First-principles data

Within r²SCAN, FePd3 intermetallic (I4/mmm, no. 139) is found to have a R(450 nm) of 66 %, a R(550 nm) of 68 %, a R(633 nm) of 66 % and a R(650 nm) of 66 %.

Within r2SCAN+rVV10, C14H10O4N2 (P-1, no. 2) is found to have a mean net atomic charge of C from Bader analysis of 0.28 e, a mean net atomic charge of H from Bader analysis of 0.21 e, a mean net atomic charge of O from Bader analysis of -1.24 e and a mean net atomic charge of N from Bader analysis of -0.50 e.